Formula; Space group; Case; Theory; Remark; Result
bixbyite In₂O₃; Ia3̄, No. 206; substitutional copper impurity at the indium site (Cu_In), In site type: 6 × O at mean 2.19 Å, spin polarization 2 μB at q = 0 and 1 μB at q = -1, metastable minimum used for q = 0; DD-r2SCAN; "the host also self-traps holes; from an extrapolated curve; such barriers missed their lab check, and real ones can be far lower"; classical capture barrier from the configuration-coordinate curves (hole capture at charge -1) 0.34 eV
Si-I; -; tellurium–vacancy defect pair (Te_Si–V_Si), spin magnetic moments of 2 and 1 μB in charge states 0 and -1, respectively; DD-r2SCAN; "the spin is unsure; from an extrapolated curve; such barriers missed their lab check, and real ones can be far lower"; "classical capture barrier from the configuration-coordinate curves (electron capture at charge 0) 0.00 eV; classical capture barrier from the configuration-coordinate curves (hole capture at charge -1) 1.19 eV"
monoclinic HfO2; P21/c; Li on Hf's site, net spin 0 μB at charge -1 and 1 μB at charge -2, in a metastable form at charge -2; HSE06 hybrid DFT; "one charge is never the lowest (negative U); the carrier changes its orbital on the way; one vibration describes it poorly; the host also self-traps holes; from an extrapolated curve; such barriers missed their lab check, and real ones can be far lower"; "classical capture barrier from the configuration-coordinate curves (hole capture at charge -2) 0.45 eV; Marcus capture barrier (hole capture at charge -2) 0.14 eV"
4H-SiC; P63mc; vacancy of C next to a vacancy of C, on the quasi-cubic site of C and the quasi-cubic site of C, net spin 1 μB at charge -1 and 0 μB at charge -2; HISS; such barriers missed their lab check, and real ones can be far lower; "classical capture barrier from the configuration-coordinate curves (electron capture at charge -1) 0.00 eV; Marcus capture barrier (electron capture at charge -1) 0.00 eV"
wurtzite AlN; -; substitutional zinc impurity at the aluminum site (Zn_Al), spin magnetic moments of 2 and 1 μB in charge states +1 and 0, respectively; HISS; such barriers missed their lab check, and real ones can be far lower; "classical capture barrier from the configuration-coordinate curves (hole capture at charge 0) 0.03 eV; Marcus capture barrier (hole capture at charge 0) 0.04 eV"
indium gallium zinc oxide InGaZnO₄; P2/m, No. 10; zinc antisite on the gallium site (Zn_Ga), cation-ordered structure, total magnetic moment 1 μB for q = 0 and 0 μB for q = -1; DD-r2SCAN; "the carrier changes its orbital on the way; from an extrapolated curve; such barriers missed their lab check, and real ones can be far lower"; classical capture barrier from the configuration-coordinate curves (hole capture at charge -1) 0.03 eV
α-Al₂O₃; -; substitutional yttrium impurity at the aluminum site (Y_Al), spin magnetic moments of 1 and 0 μB in charge states +1 and 0, respectively; HSE06 hybrid DFT; "from an extrapolated curve; such barriers missed their lab check, and real ones can be far lower"; "classical capture barrier from the configuration-coordinate curves (hole capture at charge 0) 0.16 eV; Marcus capture barrier (hole capture at charge 0) 0.19 eV"
wurtzite GaN; P6₃mc, No. 186; substitutional gold impurity at the gallium site (Au_Ga), spin magnetic moments of 1 and 0 μB in charge states -1 and -2, respectively; HSE06 hybrid DFT; "from an extrapolated curve; such barriers missed their lab check, and real ones can be far lower"; classical capture barrier from the configuration-coordinate curves (hole capture at charge -2) 1.85 eV
alpha-quartz SiO2; P3221; Nb on Si's site, net spin 2 μB at charge -1 and 1 μB at charge -2; HSE06 hybrid DFT; "a lower electronic state was found; one vibration describes it poorly; such barriers missed their lab check, and real ones can be far lower"; classical capture barrier from the configuration-coordinate curves (electron capture at charge -1) 2.20 eV
monoclinic ZrO2; P21/c; Rh on Zr's site, net spin 1 μB at charge 0 and 0 μB at charge -1; HSE06 hybrid DFT; such barriers missed their lab check, and real ones can be far lower; "classical capture barrier from the configuration-coordinate curves (electron capture at charge 0) 1.96 eV; Marcus capture barrier (electron capture at charge 0) 2.16 eV"
beta-Si3N4; P63/m; Hf on Si's site, net spin 1 μB at charge -1 and 0 μB at charge -2; r2SCAN meta-GGA; such barriers missed their lab check, and real ones can be far lower; "classical capture barrier from the configuration-coordinate curves (electron capture at charge -1) 0.11 eV; Marcus capture barrier (electron capture at charge -1) 0.12 eV; Marcus capture barrier (hole capture at charge -2) 1.79 eV"
α-Ge; -; carbon–hydrogen defect pair (C_Ge–Hᵢ), net spin moment: 1 μB for charge 0, 0 μB for charge -1, metastable defect configuration for charge 0; HSE06 hybrid DFT; "it has rearranged away from the named sites; from an extrapolated curve; such barriers missed their lab check, and real ones can be far lower"; "classical capture barrier from the configuration-coordinate curves (electron capture at charge 0) 0.08 eV; Marcus capture barrier (electron capture at charge 0) 0.13 eV; classical capture barrier from the configuration-coordinate curves (hole capture at charge -1) 0.03 eV; Marcus capture barrier (hole capture at charge -1) 0.03 eV"
ordered Hf₀.₅Zr₀.₅O₂; Pc, No. 7; substitutional tungsten impurity at the hafnium site (W_Hf), spin magnetic moments of 1 and 2 μB in charge states +1 and 0, respectively; r2SCAN meta-GGA; such barriers missed their lab check, and real ones can be far lower; "classical capture barrier from the configuration-coordinate curves (electron capture at charge +1) 0.24 eV; Marcus capture barrier (electron capture at charge +1) 0.21 eV"
sinoite (N₂OSi₂); -; nitrogen monovacancy (V_N), spin magnetic moments of 0 and 1 μB in charge states +1 and 0, respectively; r2SCAN meta-GGA; "the same atoms are lower as another defect; from an extrapolated curve; such barriers missed their lab check, and real ones can be far lower"; classical capture barrier from the configuration-coordinate curves (electron capture at charge +1) 0.66 eV
β-Ga2O3; C2/m; interstitial N, net spin 2 μB at charge +1 and 1 μB at charge 0, in a metastable form at charge +1; HISS; "the host also self-traps holes; such barriers missed their lab check, and real ones can be far lower"; "classical capture barrier from the configuration-coordinate curves (hole capture at charge 0) 0.31 eV; Marcus capture barrier (hole capture at charge 0) 0.19 eV"
hafnon (HfO₄Si); -; hafnium monovacancy (V_Hf), spin magnetic moments of 1 and 0 μB in charge states -1 and -2, respectively; HISS; "one charge is never the lowest (negative U); from an extrapolated curve; such barriers missed their lab check, and real ones can be far lower"; classical capture barrier from the configuration-coordinate curves (hole capture at charge -2) 0.10 eV